Simulation summary

| crystal | case | method | remark | result |
|---|---|---|---|---|
| bare tetragonal SrTiO3(001), TiO2-ended | ordered monolayer of the phosphonic acid C6H7O3P (R-PO(OH)2 → RPO3H* + H*, R = phenyl, H* on a surface anion), 2.2 × 10¹⁴ molecules/cm², 2 per cell | rev-vdW-DF2 | - | average number of bonds to the surface 2 per molecule; bond length ⟨r(O_mol–Ti_surf)⟩ 1.99 angstrom |
| unfunctionalized RuAl(110) | ordered monolayer of the phosphonic acid C2H7O3P (R-PO(OH)2 → RPO3H* + ½ H2, R = ethyl), 3.99 × 10¹⁴ molecules/cm², 1 per cell | rev-vdW-DF2 | r2SCAN+rVV10's magnetism here may be an artefact | average number of bonds to the surface 2 per molecule; distance from the adsorbed molecule's O to the surface Al it is bonded to 1.89 angstrom; distance from the adsorbed molecule's O to the surface Ru it is bonded to 2.20 angstrom |
| clean Cu(100) | ordered monolayer of the alkyne C8H6 (R-C≡CH → RCC* + ½ H2, R = phenyl), 5.26 × 10¹⁴ molecules/cm², 2 per cell | rev-vdW-DF2 | - | average number of bonds to the surface 5 per molecule; bond length ⟨r(C_mol–Cu_surf)⟩ 2.08 angstrom |
| clean Ir(111) | ordered monolayer of the carboxylic acid C7HF5O2 (R-COOH → RCOO* + ½ H2, R = pentafluorophenyl), 3.93 × 10¹⁴ molecules/cm², 2 per cell | rev-vdW-DF2 | - | average number of bonds to the surface 2 per molecule; bond length ⟨r(O_mol–Ir_surf)⟩ 2.11 angstrom |
| unfunctionalized AlN(10-10) | ordered monolayer of the thiol C6HF5S (R-SH → RS* + H*, R = pentafluorophenyl, H* on a surface anion), 3.24 × 10¹⁴ molecules/cm², 2 per cell | rev-vdW-DF2 | - | average number of bonds to the surface 2 per molecule; bond length ⟨r(F_mol–Al_surf)⟩ 1.98 angstrom; bond length ⟨r(S_mol–Al_surf)⟩ 2.34 angstrom |
| ZrO2(-111) (monoclinic, clean surface) | ordered monolayer of the thiol C6HF5S (R-SH → RS* + H*, R = pentafluorophenyl, H* on a surface anion), 3.38 × 10¹⁴ molecules/cm², 3 per cell | rev-vdW-DF2 | - | average number of bonds to the surface 2.33 per molecule; bond length ⟨r(S_mol–Zr_surf)⟩ 2.92 angstrom; bond length ⟨r(F_mol–Zr_surf)⟩ 2.56 angstrom |
| HfO2(-111) (monoclinic, clean surface) | ordered monolayer of the carboxylic acid C8H8O2 (R-COOH → RCOO* + H*, R = benzyl, H* on a surface anion), 2.29 × 10¹⁴ molecules/cm², 1 per cell | rev-vdW-DF2 | - | average number of bonds to the surface 2 per molecule; bond length ⟨r(O_mol–Hf_surf)⟩ 2.21 angstrom |
| clean Ta(110) | ordered monolayer of the phosphonic acid C12H11O3P (R-PO(OH)2 → RPO3H* + ½ H2, R = biphenyl-4-yl), 5.21 × 10¹⁴ molecules/cm², 2 per cell | rev-vdW-DF2 | a proton has passed between the heads, so the equation gives their average form | average number of bonds to the surface 2 per molecule; bond length ⟨r(O_mol–Ta_surf)⟩ 2.15 angstrom |
| unfunctionalized NiAl(110) | ordered monolayer of the phosphonic acid C7H9O3P (R-PO(OH)2 → RPO3H* + ½ H2, R = benzyl), 4.33 × 10¹⁴ molecules/cm², 2 per cell | rev-vdW-DF2 | - | average number of bonds to the surface 2 per molecule; bond length ⟨r(O_mol–Al_surf)⟩ 1.91 angstrom |
| clean Mo(110) | ordered monolayer of the carboxylic acid C13H10O2 (R-COOH → RCOO* + ½ H2, R = biphenyl-4-yl), 3.58 × 10¹⁴ molecules/cm², 1 per cell | rev-vdW-DF2 | a carboxylate has bent over, and binds through its carbon too | average number of bonds to the surface 8 per molecule |
| clean rutile GeO2(110) slab | ordered monolayer of the sulfonic acid C6H6O3S (R-SO3H → RSO3* + H*, R = phenyl, H* on a surface anion), 2.8 × 10¹⁴ molecules/cm², 1 per cell | rev-vdW-DF2 | sensitive to the slab's thickness | average number of bonds to the surface 2 per molecule; bond length ⟨r(O_mol–Ge_surf)⟩ 2.04 angstrom |